Calculated properties

orthorhombic IrAg₂Zn₈ (001) surface (space group Immm), t_film = 5.7 Å by LDA → density of states N(E) averaged over approximately EF ± 0.2 eV 0.301 states/eV per atom
LiZrSe₂, (11-20) thin film, approx. thickness 11 Å, S instead of the outermost Se by r2SCAN → density of states N(E) averaged over approximately EF ± 0.2 eV 0.336 states/eV per atom
IrPdGe2 (space group Pmn21), (010) surface, 11.1 Å film by r2SCAN → density of states N(E) averaged over approximately EF ± 0.2 eV 0.426 states/eV per atom
CoPd4Al5 (space group P4/mmm), (110) surface, 6.3 Å film by PBEsol → density of states N(E) averaged over approximately EF ± 0.2 eV 0.455 states/eV per atom, spin polarization around the Fermi energy -7.79 %, maximum atom-resolved spin moment 0.267 Bohr magnetons
rhombohedral ZnInF₆ (space group R-3) by r2SCAN → density of states N(E) averaged over approximately EF ± 0.2 eV 0.856 states/eV per atom
Mg₄GaSn, (101) thin film, approximately 11 Å thick, {111} in cubic notation by r2SCAN (remark: doubtful) → density of states N(E) averaged over approximately EF ± 0.2 eV 0.470 states/eV per atom
tetragonal Pt₂NiZn (100) surface (space group I4/mmm), t_film = 3.9 Å by r2SCAN → density of states N(E) averaged over approximately EF ± 0.2 eV 0.809 states/eV per atom, spin polarization around the Fermi energy -51.73 %, maximum atom-resolved spin moment 1.000 Bohr magnetons
tetragonal MgAgZn₂ (100) surface (space group I-4m2), t_film = 8.2 Å by LDA → density of states N(E) averaged over approximately EF ± 0.2 eV 0.320 states/eV per atom
monoclinic PtNi₃ (010) surface (space group C2/m), t_film = 5.2 Å by HSE06 (remark: doubtful: the cells may be in different spin or electronic states, so their differences needn't come from the stated change) → density of states N(E) averaged over approximately EF ± 0.2 eV 0.307 states/eV per atom, spin polarization around the Fermi energy -26.66 %, maximum atom-resolved spin moment 1.197 Bohr magnetons
YAu2In, (110) film, about 7 Å thick, with Ag for the outermost Au by HISS → density of states N(E) averaged over approximately EF ± 0.2 eV 0.517 states/eV per atom
Pd2In (space group Pnma), (010) surface, 10.4 Å film by r2SCAN → density of states N(E) averaged over approximately EF ± 0.2 eV 0.387 states/eV per atom
hexagonal IrAl₆Si₂ (space group P-62m) by PBEsol → density of states N(E) averaged over approximately EF ± 0.2 eV 0.213 states/eV per atom
BaGa₂Al₄, (110) thin film, slab thickness of about 9 Å, indexed in the ordered cell, Ga atoms nearest the surface replaced with Si by MS-B86bl (remark: doubtful) → density of states N(E) averaged over approximately EF ± 0.2 eV 0.240 states/eV per atom
tetragonal ordered Zr₀.₈Ti₀.₂In (space group P4/mmm) by r2SCAN+SOC → density of states N(E) averaged over approximately EF ± 0.2 eV 0.627 states/eV per atom
tetragonal YGeS (space group P4/nmm) by r2SCAN+D3(BJ) → density of states N(E) averaged over approximately EF ± 0.2 eV 0.316 states/eV per atom
monoclinic Al₂Cu (space group P2₁/m) by PBEsol → density of states N(E) averaged over approximately EF ± 0.2 eV 0.302 states/eV per atom